Computed values

When the point defect Ir_In in bixbyite In2O3 (charge +3, spin 3/2, on the In site with 6 O at a mean 2.18 Å, about S6 symmetry, nucleus: In with 6 O at 2.09 to 2.38 Å, 3.4 Å from the atom with the most spin, mean of 6 alike) is calculated with r²SCAN on HSE06 geometries (remark: the sign means little, as η is near 1), the C_Q(¹¹⁵In) is 194 MHz.